Simulation summary

We ran AM05 on Fe5Ge (space group P-3m1) and found that its density of states N(E) averaged over approximately EF ± 0.2 eV is 0.883 states/eV per atom, its spin polarization around the Fermi energy is -25.24 % and its largest local magnetic moment (spin contribution) is 2.465 Bohr magnetons.